compound, case, functional, remark, binding energy (positive if they attract) (Sr_Hf(-2) + Sr_Hf(0) → Sr_Hf–Sr_Hf(-2)) [eV]
m-HfO2, Sr_Hf–Sr_Hf complex, r2SCAN, the host may rearrange around Sr_Hf–Sr_Hf(-2); the host may rearrange around Sr_Hf(0), 1.21